DFT results

α-cristobalite SiO2(101) with 4.9 single silanols per nm², band of the bend of OH bonded to Si (mixed with the Si-O stretch of OH bonded to Si; motion of the slab's own bonds; one mode per cell) at the reacting site before the step O-H* + Hf(NEt2)4 → O-Hf(NEt2)3* + HNEt2, 1.6 nm² cell by rev-vdW-DF2 (remark: not checked against measurements) => per-cell infrared absorption intensity for light polarized normal to the surface 11 km/mol
clean Si0.5Ge0.5(001) (2 × 1), band of the Si-C stretch of CH3 bonded to Si (mixed with the wag of SiH2 bonded to C and Si; one mode per cell) at the reacting site after the step SiH3CH3(g) → SiH2CH3* + H* (at the two atoms of one dimer (bare Si and bare Si)), lateral cell size 2.5 nm² by DFT-PBEsol (remark: not checked against measurements; the product may have lower forms; rough, from few k-points) => integrated IR absorption intensity per cell, summed over both in-plane polarisations 7.8 km/mol
β-Si3N4(0001) with NH2 and NH coverages of 6.0 and 6.0 nm⁻², band of the symmetric N-H stretch of hydrogen-bonded NH2 bonded to Si (one mode per cell) at the reacting site after the step N-H* + Ru(EtCp)(dmpd) → N-Ru(EtCp)* + Hdmpd (dmpd = 2,4-dimethylpentadienyl), lateral cell size 1.5 nm² by DFT-PBEsol (remark: not checked against measurements; the product may have lower forms) => per-cell infrared absorption intensity for light polarized normal to the surface 20 km/mol
amorphous InGaZnO4 with 6.9 OH per nm², band of the O-H stretch of hydrogen-bonded OH bonded to two Zn (one mode per cell) at the reacting site before the step O-SiH2(NEt2)* + H2O → O-SiH2(OH)* + HNEt2 (earlier: SiH2(NEt2)2 binds at O-H and loses NEt2 as HNEt2), 1.2 nm² cell by DFT-PBEsol (remark: not checked against measurements; one small patch, and a learned potential made the glass; rough, from few k-points) => integrated IR absorption intensity per cell, summed over both in-plane polarisations 480 km/mol
hydroxylated hexagonal La2O3(0001), with 10.0 OH per nm², band of the O-H stretch of weakly hydrogen-bonded OH bonded to three La (the higher in wavenumber of 2 such; 2 modes per cell) at the reacting site before the step O-H* + HfCl4 → O-HfCl3* + HCl, 1.2 nm² cell by DFT-PBEsol (remark: not checked against measurements; one of several forms of this termination) => per-cell infrared absorption intensity for light polarized normal to the surface 13 km/mol
hydroxyl-covered (0001) face of alpha-Al2O3 with 15.3 bridged OH groups/nm², band of the C-C stretch of CH bonded to two C (mixed with the bend of CH bonded to two C; the highest in wavenumber of 3 such; 2 modes per cell) at the reacting site after the step O-H* + SiPh(OMe)3 → O-SiPh(OMe)2* + MeOH, lateral cell size 1.4 nm² by DFT-PBEsol (remark: not checked against measurements; the product may have lower forms) => per-cell infrared absorption intensity for light polarized normal to the surface 0.3 km/mol
otherwise hydrogen-terminated Si(110) surface, band of the Si-H stretch of SiH bonded to Ge and two Si (one mode per cell) at the reacting site after the step GeH3* → GeH* + H2(g) (at two bonded surface atoms (Ge-GeH3 and Ge-H)), lateral cell size 1.3 nm² by r2SCAN+rVV10 (remark: not checked against measurements; the product may have lower forms) => per-cell infrared absorption intensity for light polarized normal to the surface 3.8 km/mol
TiN(111) with a full layer of O on the sites of the next N layer and H on one O in three, band of the bend of OH bonded to three Ti (6 modes per cell) at the reacting site before the step O-H* + MoO2Cl2 → O-MoO2Cl* + HCl, lateral cell size 0.9 nm² by r2SCAN+rVV10 (remark: not checked against measurements; an idealized termination; less sure, as it couples to atoms that were held) => per-cell infrared absorption intensity for light polarized normal to the surface 0.4 km/mol
Ru(0001), with a quarter layer of O in hcp hollows (2×2), band of the Hf-N stretch of N bonded to two C and Hf (mixed with the torsion of CH3 bonded to N; the lower in wavenumber of 2 such; one mode per cell) at the reacting site after the step Hf(NMe2)4 → Hf(NMe2)3* + NMe2*, lateral cell size 1.0 nm² by rev-vdW-DF2 (remark: not checked against measurements; the product may have lower forms) => per-cell infrared absorption intensity for light polarized normal to the surface 0.8 km/mol
bare Mo(110) surface, band of the symmetric C-H stretch of CH3 bonded to three Mo (one mode per cell) at the reacting site after the step GaMe3 → GaMe2* + Me*, lateral cell size 1.1 nm² by r2SCAN+rVV10 (remark: not checked against measurements; the product may have lower forms) => per-cell infrared absorption intensity for light polarized normal to the surface 0.4 km/mol
hydroxylated monoclinic HfO2(-111), with 2.3 terminal OH and 2.3 bridging OH per nm², band of the O-H stretch of hydrogen-bonded OH bonded to two Hf (the lower in wavenumber of 2 such; one mode per cell) at the reacting site after the step O-H* + SiCl4 → O-SiCl3* + HCl, 1.3 nm² cell by r2SCAN+rVV10 (remark: not checked against measurements; the product may have lower forms) => per-cell infrared absorption intensity for light polarized normal to the surface 21 km/mol